Calculated properties

Within r2SCAN, monoclinic ZnGaAl3 intermetallic [P21/m] is found to have an average Bader volume of Zn of 18.0 Å³, an average Bader volume of Ga of 20.1 Å³ and an average Bader volume of Al of 14.6 Å³.
Within r2SCAN+rVV10, rhombohedral Sn4BiSb2 (tin bismuth antimonide) [R-3m] is found to have an average Bader volume of Sn of 27.3 Å³, an average Bader volume of Bi of 33.7 Å³ and an average Bader volume of Sb of 32.2 Å³.
Within r2SCAN, orthorhombic Ta4Ni9Cu3 intermetallic [Pmm2] is found to have an average Bader volume of Ta of 12.8 Å³, an average Bader volume of Ni of 12.1 Å³ and an average Bader volume of Cu of 11.7 Å³.
LaTe2 [Pma2] was studied in r2SCAN+rVV10, where its average Bader volume of La equals 22.7 Å³ and its average Bader volume of Te equals 36.7 Å³.
Within r2SCAN+rVV10, tetragonal Bi4Ca8H2O [I4/mmm] is found to have an average Bader volume of Ca of 14.8 Å³, an average Bader volume of Bi of 53.5 Å³, an average Bader volume of O of 16.7 Å³ and an average Bader volume of H of 11.0 Å³.
Within r2SCAN, monoclinic Pd4B (palladium boride) [C2/c] is found to have an average Bader volume of Pd of 15.6 Å³ and an average Bader volume of B of 5.6 Å³.
rhombohedral FeNi2Al4 intermetallic [R-3m] was studied in r2SCAN, where its average Bader volume of Fe equals 16.4 Å³, its average Bader volume of Ni equals 23.3 Å³ and its average Bader volume of Al equals 7.2 Å³.
monoclinic RbTl3F6 (rubidium thallium fluoride) [P21/c] was studied in r2SCAN, where its average Bader volume of Rb equals 26.3 Å³, its average Bader volume of Tl equals 25.9 Å³ and its average Bader volume of F equals 16.7 Å³.
Within r2SCAN, rhombohedral Y4Ti3SnO14 (yttrium titanium tin oxide) [R-3m] is found to have an average Bader volume of Y of 12.3 Å³, an average Bader volume of Ti of 6.8 Å³, an average Bader volume of Sn of 9.8 Å³ and an average Bader volume of O of 13.1 Å³.
Cs2RbTlF6 [Fm-3m] was studied in r2SCAN, where its average Bader volume of Cs equals 38.5 Å³, its average Bader volume of Rb equals 23.6 Å³, its average Bader volume of Tl equals 14.7 Å³ and its average Bader volume of F equals 17.7 Å³.
Within r2SCAN+U, monoclinic NiSn2F6 (nickel tin fluoride) [C2/c] is found to have an average Bader volume of Ni of 9.0 Å³, an average Bader volume of Sn of 22.0 Å³ and an average Bader volume of F of 14.9 Å³.
La2CoO5 [P1] was studied in r2SCAN+U, where its average Bader volume of La equals 18.9 Å³, its average Bader volume of Co equals 9.0 Å³ and its average Bader volume of O equals 14.9 Å³.